Computed values

Within HISS, BaSr3In4As4 [I4mm] is found to have a computed band gap of 0.00 eV.
Within HLE17, triclinic Zr₂HfGeO₈ [P1̄] (2/2 SL) is found to have a computed band gap of 4.32 eV.
Within hybrid DFT (HSE06), orthorhombic CsAg₂I₂Br [Cmcm] is found to have a computed band gap of 3.38 eV.
Within hybrid DFT (HSE06), B2 PdAl [Pm-3m] is found to have a computed band gap of 0.00 eV.
Experiment gives ZrSe2 (P-3m1) an optical gap of 1.2 eV (nominal composition, actually Se-deficient, optical measurements). ZrSe2 [R-3m] was studied in mBEEF, where its computed band gap equals 0.76 eV.
tetragonal Mg-Ta-Pt compound Mg₂TaPt₃ [P4/mmm] was studied in DFT (r2SCAN), where its computed band gap equals 0.00 eV.
Within hybrid DFT (HSE06), hexagonal HfZrN₂ (hafnium zirconium nitride) [P6₃/mmc] is found to have a computed band gap of 0.00 eV.
orthorhombic Hf-Al compound Hf₂Al [Cmcm] was studied in hybrid DFT (HSE06), where its computed band gap equals 0.00 eV.
Within hybrid DFT (HSE06), tetragonal ReGaSi (rhenium gallium silicide) [P4/nmm] is found to have a computed band gap of 0.80 eV.
TaPd2Ni [I4/mmm] was studied in DFT (r2SCAN), where its computed band gap equals 0.00 eV.
Within EV93, orthorhombic BaSrMgZnN [Pmmm] (1/1 SL) is found to have a computed band gap of 0.00 eV.
Within hybrid DFT (HSE06), cubic Ir-Pt-Al compound IrPtAl₂ [Fm3̄m] (1/1 SL) is found to have a computed band gap of 0.00 eV.